DFT results

r2SCAN-D4 on a saddle from the learned potential OrbMol-v2 run on gas-phase reaction RhH(CO)4 + HCl → RhCl(CO)4 + H2 (remark: not checked against measurements; DFT didn't confirm this saddle) finished: Eel(TS) − ΣE_el(isolated reactants) for the singlet path = 141.9 kJ/mol
optB88-vdW//rev-vdW-DF2 run on SiN(CH3)2 adsorbed on the Ni/Si-terminated NiSi(111) surface (remark: the same calculation in rev-vdW-DF2 missed its lab check) finished: formation energy (gas-phase reference states: CH4, NH3, SiH4, H2) = 0.47 eV
ωB97M-V/SMD//B3LYP-D4 with 12 explicit outer waters plus a DLPNO-CCSD(T) correction found without them run on the aqueous equilibrium [Y(H2O)8]³⁺ + C2H3O2⁻ ⇌ [Y(C2H3O2)(H2O)6]²⁺ + 2 H2O, ligand, in any protonation state: acetate (remark: the same calculation in ωB97M-V/SMD missed its lab check; the method's mean absolute error on like measurements is 2.3 log units) finished: log10 of the complex formation constant at 25 °C = 5.5
ωB97M-V/C-PCM//B3LYP-D4 run on reaction CH3C(O)OOH + SiHF2(SiH3) → CH3COOH + SiHF2(OSiH3) in aqueous solution, un-ionized molecules at 1 M in pure water, without explicit solvation (remark: checked against only a few measurements) finished: reaction Gibbs energy ΔrG at 25 °C = -556.1 kJ/mol
r2SCAN + harmonic transition-state theory run on CuAl2 (space group I4/mcm, No. 140), I_i diffusion, migration through the Al site with I kicking out its occupant, in the [001] direction of maximum diffusivity, 1 bar I2 atmosphere, extrapolated from infinite dilution without compound formation (remark: not checked against measurements; the small cell strains the interstitial, raising its energy; the small cell strains the saddle, raising its energy; the whole cell distorts at a saddle, so it may depend much on the cell's size; one saddle of the network is mostly a move of host atoms, with an assumed prefactor) finished: log10 P (permeability in atoms/m/s, T = 100 °C) = -54.0, log10 P (permeability in atoms/m/s, T = 400 °C) = -22.3, log10 P (permeability in atoms/m/s, T = 800 °C) = -7.4
ωB97M-V//ωB97X-D3(BJ) run on gaseous Nb(NH2)2⁻, triplet, anion of: diamidoniobium finished: electronic energy of the S = 2 state relative to the S = 1 state = 0.32 eV
RPBE ΔSCF on r2SCAN+rVV10 geometries run on clean (111) surface of rhodium, Cl atom (bonded to Si, and to Rh of the surface) of intact adsorbed SiCl2, surface coverage 1.01 nm⁻² (remark: not checked against measurements; at best metastable, as a reacted form is lower) finished: chemical shift of the chlorine 2p3/2 binding energy relative to chlorine bonded to silicon in SiCl2 vapour, corrected by adding the work function of the adsorbate-free surface = -2.33 eV
CCSD(T)//ωB97X-D3(BJ) run on gas-phase ion-pair formation e⁻ + AlMe3(AsH3) → AlMe3⁻ + AsH3⁺ + e⁻ (remark: not checked against measurements) finished: 0 K thermochemical threshold energy = 10.03 eV
DD-r2SCAN run on Si, substitutional rhodium impurity, spin-polarized, total moment 1 μB at charge state 0 and 0 μB at charge state -1 (remark: such values missed their lab check) finished: 0 K emission peak width (FWHM) for capture of a VBM hole by the -1 charge state = 0.13 eV
rev-vdW-DF2 run on CH2CHCO/Co(0001) adsorption system finished: shortest C-Co distance (adsorbate C, surface Co) = 1.85 Å, shortest O-Co distance (adsorbate O, surface Co) = 2.05 Å, maximum C–H bond distance in the adsorbate = 1.14 Å, d_max(C-C) within the adsorbate = 1.45 Å, C-O bond length of the adsorbed species = 1.32 Å
LAK + defect scattering theory run on TiSi (space group Pnma), Ni on Ti's site (remark: not checked against measurements; only the initial slope, as a whole at.% may add far less) finished: orientationally averaged specific residual resistivity (dilute limit) = 164 μΩ cm per at.%
r2SCAN+rVV10//rev-vdW-DF2 run on AlH3 adsorbed on the Al/Rh-terminated RhAl(110) surface (remark: the same calculation in rev-vdW-DF2 missed its lab check) finished: surface binding energy of the adsorbate, Eb (negative if bound) = -3.72 eV, E_form (ref. Al(s), H2(g)) = -2.17 eV
PBE0-D3(BJ)//ωB97X-D3(BJ) run on gas-phase EI fragmentation POCl2 + e⁻ → [PCl2]⁺ + O + 2e⁻ (remark: not checked against measurements) finished: 0 K thermochemical threshold energy = 13.47 eV
RPBE run on LiNbO3 (space group R3c, No. 161), LiNbO3-type, (11-20)[1-100] shear, other stress components relaxed (remark: past the peak, where the crystal may have given way) finished: Cauchy shear stress at 14.9% shear strain = 4.02 GPa
scalar-relativistic ωB97M-V run on single gas-phase pair of neutral B and S atoms, lowest-lying state found, measured from the free-atom dissociation limit (remark: not checked against measurements) finished: energy relative to the separated atoms at R = 0.07 Å = 10365.0 eV, energy relative to the separated atoms at R = 0.1 Å = 6155.6 eV, energy relative to the separated atoms at R = 0.125 Å = 4332.0 eV, energy relative to the separated atoms at R = 0.15 Å = 3210.1 eV, energy relative to the separated atoms at R = 0.2 Å = 1958.3 eV, energy relative to the separated atoms at R = 0.25 Å = 1291.9 eV
PBEsol ΔSCF on HSE06 geometries run on La-doped HfO2/SiO2/Si(001), Si atom (bonded to 1 H at 1.48 Å, 1 O at 1.65 Å and 2 Si at 2.34 Å; 0.5 Å into the Si from the Si/SiO2 interface at the channel's upper face) in a stack (remark: atoms' shifts narrowly missed their lab check; one small model of the interface; the frozen core made Si's shifts 12% too large in test molecules) finished: ΔBE(Si 2p) vs. the mean in the Si interior = 1.00 eV, initial-state (IS) term of the Si 2p core-level shift (CLS) with the mean line inside the Si taken as zero = 0.40 eV, final-state contribution to the Si 2p core-level shift relative to the mean line inside the silicon = 0.60 eV